Simulation summary

Formula  Symmetry  Case  Functional  Remark  Result
F on O's site in amorphous Ga-Zn oxide (Ga:Zn = 1:1)  -  at an O site originally bonded to Ga at 1.91 Å, Zn at 1.98 Å, Zn at 2.00 Å, Zn at 2.02 Å, Fermi level at the conduction band minimum, against ½F2 and ½O2  HISS  a learned potential made the glass; not checked against measurements; one site in one model  formation energy in charge state +1 -0.28 eV; formation energy in charge state -1 0.71 eV
MnP-type NiSi 44° (0 1 -3)/(0 2 -1) asymmetric GB  -  -  r2SCAN meta-GGA  -  r$_{max}$ of the interstitial voids (to the nearest nucleus) 2.19 Å
HfO2  Pca21  Ti on Hf's site  r2SCAN meta-GGA  -  Q$_{Bader}$(Ti), q = +2 2.33 e; Q$_{Bader}$(Ti), q = 0 2.36 e; Q$_{Bader}$(Ti), q = -1 2.05 e; Q$_{Bader}$(Ti), q = -2 1.67 e
reaction of [Ba(H$_{2}$O)$_{9}$]²⁺ with NH$_{3}$ in water to give [Ba(NH$_{3}$)(H$_{2}$O)$_{8}$]²⁺ and H$_{2}$O  -  -  LC-ωPBE-D3(BJ)/SMD//B3LYP-D4 with no outer waters  the same calculation in ωB97M-V/SMD missed its lab check; the method's mean absolute error on like measurements is 8.8 log units  log K for binding at 25 °C -0.9
perovskite modification of BaTiO$_{3}$  -  (110) film at +2% biaxial strain, space group Cm, pseudocubic axes a ≤ b  DFT-LDA  not checked against measurements  a 3.968 Å; b-axis lattice constant 3.969 Å; lattice parameter c 4.027 Å; V per formula unit 63.39 Å^3; mean interoctahedral B–X–B bond angle 171.9 deg; largest departure of a unit-cell angle from 90° 1.7 deg
gas-phase dissociation BF3(OMe2)⁺ (in loosely held pieces) → BF2(OMe2)⁺ + F  -  -  ωB97M-V//ωB97X-D3(BJ)  not checked against measurements  fragmentation energy at 0 K 2.13 eV
the gas-phase dissociative ionization e⁻ + NbF4 → NbF3⁺ + F + 2 e⁻  -  -  PBE0-D3(BJ)//ωB97X-D3(BJ)  not checked against measurements  0 K thermochemical limit for the reaction 13.94 eV
a-SiO$_{2}$ with an OH site density of 4.1 sites/nm²  -  reaction O-H* + MoO2Cl2 → O-MoO2Cl* + HCl at a full inhibitor layer of 1,3-dimethylimidazol-2-ylidene (bound by IMe + H* → C5H9N2*; 0.7 per nm²), 1.45 nm² cell, gas at 10 Pa  transition-state theory on r²SCAN+rVV10  not checked against measurements; one patch of a glass that a learned potential made; the slab has a lower form; with estimated vibrations  Arrhenius parameter E$_{a}$ for the rate constant from the adsorbed state at 400 °C 1.27 eV; log10 of the first-order pre-exponential factor for reaction of the adsorbed species in s⁻¹ at 400 °C 13.2; decadic logarithm of the rate coefficient in s⁻¹ for reaction out of the adsorbed state at 400 °C 3.7; log k$_{b}$ (base 10, backward reaction, s⁻¹) at 400 °C 12.2; log10 of the fraction of impinging molecules that react at 400 °C -2.7
Si(OEt)4 adsorbed on amorphous Al2O3 with 7.2 OH per nm²  -  coverage 0.45 per nm², intact  r²SCAN+rVV10  not checked against measurements; one small patch, and a learned potential made the glass; the surface is metastable, as it has a lower form  E$_{slab}$+ads − E$_{slab}$ − E$_{ads}$,free -1.59 eV
bare (0001)-oriented cobalt surface  -  ordered monolayer of the amine C4H11N (R-NH2 → RNH2*, R = butyl)  BEEF-vdW on rev-vdW-DF2 geometries  not checked against measurements; a small difference, which magnifies errors  reaction energy ΔE$_{r}$ per molecule inserted into the monolayer (from 3.81 to 4.76 molecules/nm², negative if downhill) -1.2 eV; reaction energy ΔE$_{r}$ per molecule inserted into the monolayer (from 4.76 to 5.44 molecules/nm², negative if downhill) 0.5 eV
aqueous equilibrium [B(OH)4]⁻ + C3H4O4 ⇌ [B(C3H2O4)(OH)2]⁻ + 2 H2O  -  ligand, in any protonation state: malonate  ωB97M-V/SMD//B3LYP-D4 with no outer waters  not checked against measurements, and ωB97M-V/SMD's mean absolute error on binding constants is 8.1 log units  log K$_{eq}$ at 25 °C 11.7; ΔG°_rxn(25 °C) -66.8 kJ mol⁻¹
O$_{3}$ on Ru(0001) in the presence of preadsorbed acac (1.9 ligands/nm²)  -  1.59 nm² cell, acac: acetylacetonate  rev-vdW-DF2  includes a transfer of charge that depends on the cell, and is probably overstated; an adsorbed state may be short-lived; only a state on top of the layer, and a chemisorbed one may have been missed; it may split as it lands  d(O–O) in the adsorbate 1.31 Å
amorphous Al$_{2}$O$_{3}$ capped with amorphous HfO$_{2}$  -  Hf atom (bonded to 6 O at 1.90 to 2.28 Å; 2.0 Å from the defect's centre; 0.4 Å into the amorphous HfO2 from the interface) at an O vacancy (charge +2; 0.5 Å into the amorphous Al2O3 from the interface) in a stack  r²SCAN ΔSCF on HSE06 geometries  atoms' shifts narrowly missed their lab check; one small model of the interface; includes a wider rearrangement of the stack; the frozen core made Hf's shifts 21% too large in test molecules  E$_{B}$ − ⟨E$_{B}$⟩ for Hf 4f (average taken inside the amorphous HfO$_{2}$ without the defect) 0.62 eV
CH$_{3}$CH$_{2}$C(O)CHCHC adsorbed on the Rh(211) surface  -  -  r²SCAN+rVV10//rev-vdW-DF2  the same calculation in rev-vdW-DF2 missed its lab check; the slab's lower magnetic state isn't used  formation energy w.r.t. CH$_{4}$(g) + H$_{2}$O(g) + H$_{2}$(g) 4.97 eV
CO$_{2}$ on Si-terminated tetragonal MoSi$_{2}$(112)  -  -  rev-vdW-DF2  -  shortest O-Si distance (adsorbate O, surface Si) 1.80 Å; shortest C-Mo distance (adsorbate C, surface Mo) 2.14 Å; shortest C-Si distance (adsorbate C, surface Si) 2.32 Å; length of the longest O-C bond within the adsorbed species 1.34 Å
amorphous gallium zinc oxide with an atomic Ga:Zn ratio of 5:1  -  Ga atom (neighbours O at 1.85, 1.91 and 1.92 Å; nearest metal Zn at 2.86 Å; 1.73 Å from the defect) with the most spin in its sphere at an O vacancy holding two H (charge +1; as H2; the missing O was bonded to 3 Ga; nearest metals Ga at 1.7 Å, Ga at 2.6 Å, Ga at 2.8 Å, Ga at 2.9 Å and Ga at 3.4 Å)  r2SCAN meta-GGA  not checked against measurements; a learned potential made the glass; this method's Ga and In couplings were 30 to 70% too small in two measured radicals; the isotropic part lacks core polarization; this form is never the stable one in HSE06  ⁶⁹Ga isotropic hyperfine coupling constant 4039 MHz; ⁶⁹Ga principal HFCC (smallest in magnitude) 3955 MHz; ⁶⁹Ga HFC tensor principal value of intermediate magnitude 3956 MHz; largest-magnitude ⁶⁹Ga A-tensor principal component 4207 MHz